Simulation summary

Within harmonic transition-state theory on RPBE//rev-vdW-DF2, NH2NH* dissociation into NH2* and NH* on the Hf/N-terminated HfN(100) surface (remark: the program warned about an electronic state) is found to have a decadic logarithm of the forward rate coefficient in s⁻¹ at 200 °C of 7.4, a decadic logarithm of the forward rate coefficient in s⁻¹ at 300 °C of 8.5, a decadic logarithm of the forward rate coefficient in s⁻¹ at 400 °C of 9.3 and a 300 °C reverse rate constant per site at unit coverages, log10(k/s⁻¹) of -5.9.
an isolated pair of neutral Co and Ta atoms (lowest electronic state found, spin-unrestricted) was studied in scalar-relativistic r2SCAN, where its net number of unpaired electrons at 0.7 Å equals 4, its net number of unpaired electrons at 0.8 Å equals 2, its net number of unpaired electrons at 0.9 Å equals 2, its net number of unpaired electrons at 1.3 Å equals 2, its net number of unpaired electrons at 1.4 Å equals 2 and its net number of unpaired electrons at 1.5 Å equals 2.
A foreign Mn atom on the (111) crystal face of copper (Fm-3m, cubic) (12.4 Å terraces separated by type-A steps on unreconstructed (557), with one Mn atom adsorbed in a threefold fcc terrace hollow for every 7.6 Å of step) was studied in RPBE on rescaled PBEsol geometries, where its atomic magnetic moment of manganese equals 4.3 μ_B.
a shorted capacitor of tetragonal (P4mm) BaTiO3 (001) between Rh(001) electrodes (17 cation planes thick, ending in TiO2, fcc Rh strained to fit the film, abrupt single-domain model) was studied in TASK on r2SCAN+rVV10 geometries (remark: not checked against measurements; carriers spilled into the film in r2SCAN+rVV10, so barriers and fields reflect a pinned band edge, not the interface), where its Ez in the film (+z along the out-of-plane polarization) equals -2.4 MV/cm.
Within rev-vdW-DF2, an adatom of Ga on free-standing monolayer GaS (remark: such values missed their lab check) is found to have a donor level (1+/0) above Ev of 1.88 eV, a donor level (1+/0) below Ec of 0.55 eV, an ε(+1/0) vs. vacuum of -4.57 eV, an acceptor level (0/1-) above Ev of 2.16 eV, an acceptor level (0/1-) below Ec of 0.27 eV and an ε(0/-1) vs. vacuum of -4.29 eV.
Within r2SCAN+rVV10, an N atom (in C7H10HfN; bonded to 2 C and Hf; accepting an H bond from O) of the adsorbed product of the step O-Hf(C5H5)(NMe2)2* → O-Hf(C5H5)(NMeCH2)* + HNMe2 (earlier: HfCp(NMe2)3 binds at O-H and loses NMe2 as HNMe2) on hydroxylated α-cristobalite SiO2(101) (single silanols, 4.9 OH/nm²) (adsorbed at a surface density of 0.61 × 10¹⁴ per cm²) (remark: the product may have lower forms) is found to have a length of the N–C bond of 1.45 Å, a length of the N–Hf bond of 2.06 Å, an accepted H-bond length (H···acceptor, O donor) of 1.58 Å and a z − z(top heavy atom of the adsorbate-free surface) of 1.4 Å.
An interstitial O atom next to an interstitial H atom (O_i–H_i) in β-silicon nitride (spin state with total moment 1 μB for defect charge 0 and 0 μB for defect charge -1, metastable form of the defect at charge -1) was studied in hybrid DFT (HSE06) (remark: one charge is never the lowest (negative U); such barriers missed their lab check, and real ones can be far lower), where its classical electron-capture energy barrier from the crossing of the configuration-coordinate curves, initial charge 0 equals 2.19 eV.
Within binary-encounter-Bethe (BEB) theory on Hartree-Fock orbitals with an ωB97M-V threshold, gaseous CS (name: carbon monosulfide) (remark: not checked against measurements) is found to have a kiz (Maxwellian, Te = 2 eV) of 1.3e-16 m³/s, a kiz (Maxwellian, Te = 3 eV) of 1.2e-15 m³/s, a kiz (Maxwellian, Te = 5 eV) of 7.9e-15 m³/s and a kiz (Maxwellian, Te = 10 eV) of 4e-14 m³/s.
An O atom (neighbours Zn at 1.93 Å (which has 4 O), Zn at 2.00 Å (4 O), In at 2.10 Å (5 O), Zn at 2.16 Å (5 O); 2.53 Å from the defect) at an O vacancy (charge +2; the missing O was bonded to 3 In and 2 Zn; nearest metals In at 2.5 Å, In at 2.5 Å, Zn at 2.5 Å, In at 2.6 Å and Zn at 2.7 Å) in a-InZnO (In:Zn = 1:5) was studied in HSE06 on r2SCAN geometries (remark: such values missed their lab check; a learned potential made the glass), where its ¹⁷O QCC (C_Q) equals 3.02 MHz and its quadrupole asymmetry parameter η equals 0.53.
Within ωB97M-V/C-PCM//B3LYP-D4, H3PO4-promoted hydrolytic cleavage of the Si–O bond of Si(NHSiH3)2(OH)-OSiH3 (a cluster representing silicon oxynitride) in water (3 added explicit waters, c(etchant) = 1 mol/L, along the associative path) (remark: this method missed its lab check) is found to have a ΔG‡ at 25 °C (maximum rise in G from the reactants or any prior minimum) of 71.3 kJ/mol and a base-10 logarithm of the per-bond Eyring rate in s⁻¹ at 25 °C and an etchant concentration of 1 mol L⁻¹ of 0.3.
Within B2GP-PLYP-D3(BJ)//ωB97X-D3(BJ), the gas-phase dissociative ionization e⁻ + HfCl4(NMe3) → HfCl3(NMe3) + Cl⁺ + 2 e⁻ (remark: not checked against measurements) is found to have a thermochemical reaction threshold ΔE(0 K) of 18.08 eV.
gaseous PH(NHMe)2⁺ (doublet, cation of: bis(methylamino)phosphine) was studied in ωB97X-D3(BJ), where its P–H distance (center to ligand) equals 1.417 Å, its distance from the P centre to the nearest ligand N atom equals 1.619 Å, its longest centre–ligand distance r_max(P–N) equals 1.630 Å, its min ∠H-P-N equals 101 °, its largest H–P–N bond angle equals 114 ° and its bond angle ∠(N–P–N) equals 110 °.
Within scalar-relativistic r2SCAN, the isolated neutral Ag–W diatomic system (lowest-lying state found, rV(r)/(Z_1Z_2) in atomic units) (remark: not checked against measurements) is found to have a V(r)/[Z₁Z₂e²/(4πε₀r)] at a separation of 0.9 Å of 0.00733 and a V(r)/[Z₁Z₂e²/(4πε₀r)] at a separation of 1 Å of 0.00498.
w-Ga0.75Sc0.25N:Al with Al at 33.3% of cation sites (zero stress, one Ga20Al16Sc12N48 special quasirandom structure (SQS)) was studied in r2SCAN+rVV10, where its effective coordination number (ECN) of Ga equals 4.0, its mean bond distance of Ga to its bonded neighbours equals 1.955 Å, its effective coordination number (ECN) of Al equals 4.0, its mean bond distance of Al to its bonded neighbours equals 1.903 Å, its effective coordination number (ECN) of Sc equals 4.0 and its mean bond distance of Sc to its bonded neighbours equals 2.075 Å.
An O atom (bonded to 2 In and 2 Zn; 3.61 Å from the defect) at an O vacancy (charge 0; the missing O was bonded to 1 In and 3 Zn; nearest metals Zn at 1.7 Å, In at 1.9 Å, Zn at 2.1 Å, Zn at 2.4 Å and Zn at 3.2 Å) in a-InZnO (In:Zn = 1:3) was studied in DFT (r2SCAN) (remark: not checked against measurements; a learned potential made the glass; it may ionize in a larger cell; with the core hole its sign may differ), where its initial-state O 1s core-level shift (CLS) from the mean O binding energy in the defect-free film equals -0.20 eV and its initial-state O 1s core-level shift (CLS) from the same atom's binding energy in the pristine structure equals 0.01 eV.
Within DFT (r2SCAN), a Zn atom (bonded to 4 O; 3.72 Å from the defect) at interstitial H (charge -1; as a hydroxyl; nearest metals Zn at 2.4 Å, Zn at 2.5 Å, Zn at 2.6 Å, Ga at 2.6 Å and Zn at 3.0 Å) in a-In–Ga–Zn–O with cation ratio In:Ga:Zn = 1:3:6 (remark: not checked against measurements; a learned potential made the glass; metals trap two of the electrons, and in HSE06 such forms are almost never as stable as charge +1; includes a lasting rearrangement of the glass; without the cell's charged background, about 0.2 eV higher per unit of positive charge; with the core hole its sign may differ) is found to have an initial-state Zn 1s core-level shift (CLS) from the mean Zn binding energy in the defect-free film of 0.36 eV and an initial-state Zn 1s core-level shift (CLS) from the same atom's binding energy in the pristine structure of -0.14 eV.